With PBEsol, we obtain for K₂WO₄ (No. 12) (+1.6% (001) biaxial strain) a hole mass (harmonic mean over directions) of 3.270 m_e, an energy relative to the unstrained cell of 1.692 meV/atom and a mean in-plane stress, positive in tension of 0.895 GPa.

Calculations on ordered ZnSn₀.₅Si₀.₂₅Ge₀.₂₅O₃ (No. 146) (2.5 GPa) with PBE yield a hole mass (harmonic mean over directions) of 2.634 m_e.